Computed values

Within optB86b-vdW on r2SCAN geometries, vacancy-assisted iridium migration in cubic Mo$_{3}$Si (Pm-3n, no. 223) (substituting for Mo, as a complex with a vacant Mo site) (remark: not checked against measurements) is found to have an impurity–vacancy binding energy (positive if attractive) of 0.84 eV.
Within PBEsol on r2SCAN geometries, vacancy-assisted hafnium migration in cubic OsAl (Pm-3m, no. 221) (substituting for Al, as a complex with a vacant Al site) (remark: not checked against measurements; in the lowest pair an atom of Os has filled the Al vacancy and left its own site empty) is found to have an impurity–vacancy binding energy (positive if attractive) of 0.17 eV.
Within RPBE on r2SCAN geometries, vacancy-assisted nickel migration in hexagonal NbN (P-6m2, no. 187) (substituting for N, as a complex with a vacant N site) (remark: not checked against measurements) is found to have an impurity–vacancy binding energy (positive if attractive) of 0.75 eV.
Within PBEsol on r2SCAN geometries, vacancy-assisted niobium migration in tetragonal MoSi$_{2}$ (I4/mmm, no. 139) (substituting for Mo, as a complex with a vacant Mo site) (remark: not checked against measurements; may not be converged with the cell's size; a structure wasn't relaxed in its final electronic state) is found to have an impurity–vacancy binding energy (positive if attractive) of 0.03 eV.
Vacancy-assisted zirconium migration in cubic Al$_{3}$Sc (Pm-3m, no. 221) (Zr substituting for Al together with an Al vacancy as the initial state, whose lowest-energy solute-vacancy complex places Zr on an Sc site) was studied in RPBE on r2SCAN geometries (remark: not checked against measurements; the host rearranges differently round the pair and the lone vacancy), where its impurity–vacancy binding energy (positive if attractive) equals 0.53 eV.
Mn migration by the vacancy mechanism in TaN (P-62m) (on Ta's site, paired with a vacancy of Ta) was studied in RPBE on r2SCAN geometries (remark: not checked against measurements; may not be converged with the cell's size), where its impurity–vacancy binding energy (positive if attractive) equals -0.32 eV.
Within RPBE on r2SCAN geometries, vacancy-assisted yttrium migration in orthorhombic MoN (Pnma, no. 62) (replacing molybdenum, paired with a molybdenum vacancy, with b < c < a) (remark: not checked against measurements; the perfect host can distort, which makes this less sure; a structure wasn't relaxed in its final electronic state) is found to have an impurity–vacancy binding energy (positive if attractive) of 0.83 eV.
Vacancy-assisted iridium migration in cubic NiSi$_{2}$ (Fm-3m, no. 225) (Ir substituting for Si together with an Si vacancy as the initial state, whose lowest-energy solute-vacancy complex places Ir on an Ni site) was studied in optB86b-vdW on r2SCAN geometries (remark: not checked against measurements; may not be converged with the cell's size; the host rearranges differently round the pair and the lone vacancy), where its impurity–vacancy binding energy (positive if attractive) equals -0.07 eV.
Within PBEsol on r2SCAN geometries, vacancy-assisted manganese migration in cubic ZrC (Fm-3m, no. 225) (substituting for Zr, as a complex with a vacant Zr site) (remark: not checked against measurements) is found to have an impurity–vacancy binding energy (positive if attractive) of 1.38 eV.
Vacancy-assisted niobium migration in tetragonal Ti$_{2}$CN (I4$_{1}$/amd, no. 141) (alloy with ordered site occupancy, diffusing atom at a Ti lattice site, forming a pair with a missing Ti atom) was studied in r2SCAN (remark: not checked against measurements), where its impurity–vacancy binding energy (positive if attractive) equals 0.22 eV.
Vacancy-assisted potassium migration in trigonal Ni$_{2}$Al$_{3}$ (P-3m1, no. 164) (substituting for Ni, as a complex with a vacant Ni site) was studied in r2SCAN (remark: not checked against measurements; the host rearranges differently round the pair and the lone vacancy; in the lowest pair an atom of Al has filled the Ni vacancy and left its own site empty), where its impurity–vacancy binding energy (positive if attractive) equals 2.85 eV.
Vacancy-assisted cobalt migration in cubic ScAl (Pm-3m, no. 221) (substituting for Sc, as a complex with a vacant Sc site) was studied in r2SCAN (remark: not checked against measurements; the whole cell distorts, so it may depend on the cell's size; may not be converged with the cell's size), where its impurity–vacancy binding energy (positive if attractive) equals 0.11 eV.